C26H12Br4FeO2S12 in C2/c by rVV10 → mean density of states in a window of roughly ±0.4 eV centred on EF 0.112 states/eV per atom, near-EF spin polarization -41.10 %, maximum site-projected spin moment 3.641 Bohr magnetons
MgHg3Te4 in Amm2 by GGA-PBEsol → E_form -0.3 eV/atom
LuScP2 in R-3m by r²SCAN → mean density of states in a window of roughly ±0.2 eV centred on EF 0.098 states/eV per atom
MgZnSeTe in R3m by PET-MAD-S 1.6 (machine-learned potential) → E_form -0.9 eV/atom
LaGaPBi in C222_1 by r²SCAN → mean atomic volume 26 A^3/atom
C18H16Se2 in P2_1/c by SevenNet-l3i5+D3(BJ) (machine-learned potential) → mean atomic volume 10 A^3/atom
GeOTe in P21/m by HSE → calculated band gap 0.0 eV
CsHgAlF6 in P312 by HSE → electron band mass 0.81 mₑ
ScNbO4 in Cmmm, -1.6% uniaxial strain along [100] by G0W0+BSE → binding energy of the first direct exciton 0.595 eV, BSE refractive index at 589 nm 2.375
GaAl4As2Sb3 in I-4m2 by PBEsol+D3(BJ) → electron band mass 0.18 mₑ
Au3InBi in P3m1 by WC (remark: doubtful: it includes the strain energy of another functional's geometry) → E_form 0.0 eV/atom
SbAs3Se6 in P2_1/m, -0.8% uniaxial strain along [100] by rev-vdW-DF2 → electron band mass 0.20 mₑ